Calculated properties

r2SCAN + T-matrix and Boltzmann transport predicts that P on Te's site in ZnTe (F-43m) (charge -1, no free-carrier scattering, 1e20 defects/cm³) (remark: this method missed its lab check on dopants that give free carriers; the defect's scattering is probably a little low) has a κ_lat at room temperature with the defect modeled as a pure force-constant perturbation of 16.3 W/m-K. GGA-PBEsol predicts that cubic nickel disilicide (Fm-3m) (fluorite, sheared on the (111) plane in the [11-2] direction, all other stresses relaxed to zero) has a true (Cauchy) shear stress when sheared by 21% of 11.5 GPa, a true (Cauchy) shear stress when sheared by 24.5% of 13.8 GPa, a true (Cauchy) shear stress when sheared by 25.6% of 14.1 GPa, a true (Cauchy) shear stress when sheared by 26.2% of 14.0 GPa, a true (Cauchy) shear stress when sheared by 27.1% of 13.6 GPa and a true (Cauchy) shear stress when sheared by 28% of 12.8 GPa.